Calculated properties

crystal & symmetry & functional & result \\
\hline
Al7Au4Sr3 & #12 & r2SCAN & Au–Al nearest-neighbor distance 2.62 Å; Sr–Au nearest-neighbor distance 3.18 Å \\
Sn4Zr3La2 & #14 & r2SCAN & principal component of the electric field gradient at the lanthanum site 4.94 ×10²¹ V/m²; quadrupole asymmetry parameter for lanthanum 0.54; modulus of the lanthanum nuclear quadrupole coupling e²Qq/h 24.6 MHz; highest ν_NQR(La) 5.12 MHz \\
Pd2GeO6 & #58 & r2SCAN & number of 2p electrons per oxygen atom in filled states 4.8; occupied O 2p band centre relative to the VBM -3.57 eV \\
Pd3AgCl8 & #12 & r2SCAN+rVV10 & E_above_hull 56 meV per atom; cohesive energy 2.89 eV atom⁻¹; mass per unit volume 4.23 g/cm^3 \\
ZnRh4Y5 & #123 & r2SCAN & 450 nm reflectance 36 %; 550 nm reflectance 45 %; 633 nm reflectance 56 %; 650 nm reflectance 58 % \\
MnMgP2O7 & #2 & r2SCAN+U & electron effective mass for density of states calculations 0.52 mₑ; conduction band effective density of states Nc at 300 K 9.4e+18 cm^-3; separation between the lowest conduction band and the next one of the same spin 0.64 eV; hole mass 27 mₑ; density-of-states mass md* for holes 18 mₑ; 300 K effective density of valence-band states NV 2e+21 cm^-3 \\
Bi2AgGeTe4 & #10 & r2SCAN+rVV10 & D(EF) with spin-orbit interaction 0.54 per eV per atom \\
C16H12N2NiO5 & #2 & r2SCAN+rVV10 & Bader partial charge averaged over N sites -1.33 e; Bader partial charge averaged over H sites 0.19 e; Bader partial charge averaged over Ni sites 1.31 e; Bader partial charge averaged over C sites 0.33 e; Bader partial charge averaged over O sites -1.25 e \\
OsNa2F6 & #162 & r2SCAN shifted to the HSE06 gap & static index of refraction (electronic only) 1.52; high-frequency dielectric constant 2.31; 589 nm refractive index 1.54; long-wavelength Δn 0.014; Δn(589 nm) 0.020; direct-transition absorption onset at α = 1 × 10⁴ cm⁻¹ 3.85 eV \\
Tl2AgBa3 & #65 & r2SCAN & imaginary part of the interband dielectric function at 3 eV 6.6; imaginary part of the interband dielectric function at 5 eV 3.5 \\
PdNi3Ca3O8 & #166 & r2SCAN+U & principal component of the electric field gradient at the calcium site -2.99 ×10²¹ V/m²; quadrupole asymmetry parameter for calcium 0.22; modulus of the calcium nuclear quadrupole coupling e²Qq/h 2.95 MHz; highest ν_NQR(Ca) 0.630 MHz; principal component of the electric field gradient at the nickel site 0.61 ×10²¹ V/m²; quadrupole asymmetry parameter for nickel 0.24 \\
SnAu2Mg7 & #139 & r2SCAN & formation enthalpy -0.4 eV atom⁻¹ \\